Computed values

formula	space group	system	method	remark	result
the reaction CCCC* → 2 C2* on Si-terminated TaSi2(10-12)	-	-	rev-vdW-DF2	-	C–C separation in the transition state of the bond undergoing scission 2.32 Å; abs(ν_imag) at the TS, rigid slab 324 1/cm; q_ads(TS), net Bader charge -4.38 e; ZPE correction to the forward barrier -0.08 eV
PH2 adsorbed on Si-terminated Mo5Si3(110)	-	-	optB88-vdW//rev-vdW-DF2	the same calculation in rev-vdW-DF2 missed its lab check	formation energy with PH3(g) and H2(g) as reference states -1.79 eV
hexagonal SiC(10-11) slab	No. 186	4H polytype, 15.5 Å slab, relaxed in the 1×1 cell, cut between atomic planes 0.48 Å apart, with Si outermost on one side and C on the other, on the side cut with Si outermost, for the C atom 0.80 Å below the outermost atom	r2SCAN	may depend on the slab's thickness	outward relaxation relative to the bulk-terminated position -0.07 Å; in-plane displacement from the bulk position 0.11 Å; Bader effective charge Q -2.70 e; closest C-Si contact 1.841 Å; atomic moment μ_at 0.09 μB
amorphous In-Ga-Zn oxide (In:Ga:Zn = 2:2:1)	-	O atom (bonded to 1 In, 2 Ga and 1 Zn; 3.44 Å from the defect) at interstitial H (charge +1; as a hydroxyl; nearest metals Zn at 2.4 Å, In at 2.4 Å, Zn at 2.6 Å, Ga at 2.7 Å and Zn at 2.9 Å)	r2SCAN	not checked against measurements; a learned potential made the glass; without the cell's charged background, about 0.2 eV higher per unit of positive charge; with the core hole its sign may differ	initial-state contribution to the O 1s binding energy shift from the average over O atoms in the defect-free film 0.11 eV; initial-state oxygen 1s core-electron binding energy minus that of the same atom without the defect 0.10 eV